First-principles data

[DFT-r2SCAN] FeCoRhPt (I-4m2): Fe 3d projected DOS at the Fermi level (states/eV per Fe atom) = 0.47, Co 3d projected DOS at the Fermi level (states/eV per Co atom) = 0.81, Rh 4d projected DOS at the Fermi level (states/eV per Rh atom) = 0.43, Pt 5d projected DOS at the Fermi level (states/eV per Pt atom) = 0.24
[DFT-r2SCAN] strontium rhodium silicide SrRh2Si2 (Fddd, No. 70): Sr 4d projected DOS at the Fermi level (states/eV per Sr atom) = 0.26, Rh 4d projected DOS at the Fermi level (states/eV per Rh atom) = 0.32, Si 3p projected DOS at the Fermi level (states/eV per Si atom) = 0.28
[DFT-r2SCAN] intermetallic Sr4Zn3Al (Pmm2, No. 25): Sr 4d projected DOS at the Fermi level (states/eV per Sr atom) = 0.85, Zn 3d projected DOS at the Fermi level (states/eV per Zn atom) = 0.008, Al 3p projected DOS at the Fermi level (states/eV per Al atom) = 0.76
[DFT-r2SCAN] Hf12In3Al (P4/mmm): Hf 5d projected DOS at the Fermi level (states/eV per Hf atom) = 0.80, In 5s projected DOS at the Fermi level (states/eV per In atom) = 0.019, In 5p projected DOS at the Fermi level (states/eV per In atom) = 0.23, Al 3p projected DOS at the Fermi level (states/eV per Al atom) = 0.24
[DFT-r2SCAN] intermetallic Ba2AgAu4Ga3 (P-4m2, No. 115): Ba 5d projected DOS at the Fermi level (states/eV per Ba atom) = 0.57, Ag 4d projected DOS at the Fermi level (states/eV per Ag atom) = 0.043, Au 5d projected DOS at the Fermi level (states/eV per Au atom) = 0.091, Ga 4s projected DOS at the Fermi level (states/eV per Ga atom) = 0.054, Ga 4p projected DOS at the Fermi level (states/eV per Ga atom) = 0.80
[DFT-r2SCAN] intermetallic Sr2RhAuAl4 (Amm2, No. 38): Sr 4d projected DOS at the Fermi level (states/eV per Sr atom) = 0.47, Rh 4d projected DOS at the Fermi level (states/eV per Rh atom) = 0.35, Au 5d projected DOS at the Fermi level (states/eV per Au atom) = 0.068, Al 3p projected DOS at the Fermi level (states/eV per Al atom) = 0.42
[r2SCAN+rVV10] Y6As3TeSe2 (C2/m, No. 12): Y 4d projected DOS at the Fermi level (states/eV per Y atom) = 0.58, As 4s projected DOS at the Fermi level (states/eV per As atom) = 0.004, As 4p projected DOS at the Fermi level (states/eV per As atom) = 0.069, Te 5s projected DOS at the Fermi level (states/eV per Te atom) = 0.003, Te 5p projected DOS at the Fermi level (states/eV per Te atom) = 0.089, Se 4p projected DOS at the Fermi level (states/eV per Se atom) = 0.074
[DFT-r2SCAN] intermetallic Hf2AlBi3 (P-4m2, No. 115): Hf 5d projected DOS at the Fermi level (states/eV per Hf atom) = 0.60, Al 3p projected DOS at the Fermi level (states/eV per Al atom) = 0.27, Bi 6s projected DOS at the Fermi level (states/eV per Bi atom) = 0.020, Bi 6p projected DOS at the Fermi level (states/eV per Bi atom) = 0.22
[DFT-r2SCAN] intermetallic Mn5Fe3 (Cmmm, No. 65): Mn 3d projected DOS at the Fermi level (states/eV per Mn atom) = 0.38, Fe 3d projected DOS at the Fermi level (states/eV per Fe atom) = 0.64
[r2SCAN+rVV10] Au3SbTe (R3m, No. 160): Au 5d projected DOS at the Fermi level (states/eV per Au atom) = 0.027, Sb 5s projected DOS at the Fermi level (states/eV per Sb atom) = 0.001, Sb 5p projected DOS at the Fermi level (states/eV per Sb atom) = 0.047, Te 5s projected DOS at the Fermi level (states/eV per Te atom) = 0.001, Te 5p projected DOS at the Fermi level (states/eV per Te atom) = 0.022
[DFT-r2SCAN] yttrium silver silicide Y5AgSi2 (I4/mcm, No. 140): Y 4d projected DOS at the Fermi level (states/eV per Y atom) = 0.76, Ag 4d projected DOS at the Fermi level (states/eV per Ag atom) = 0.032, Si 3p projected DOS at the Fermi level (states/eV per Si atom) = 0.14
[DFT-r2SCAN] In2Al (C2/c): In 5s projected DOS at the Fermi level (states/eV per In atom) = 0.13, In 5p projected DOS at the Fermi level (states/eV per In atom) = 0.29, Al 3p projected DOS at the Fermi level (states/eV per Al atom) = 0.25